Computed values

Crystal & Symmetry & Functional & Inverse screening radius [Å⁻¹] \\
\hline
Be₇GeN₆ & No. 21 & a fit to the RPA's screening (on r2SCAN's bands) & 1.48 \\
SbTeI (antimony telluride iodide) & No. 12 & a fit to the RPA's screening (on r2SCAN's bands) & 1.16 \\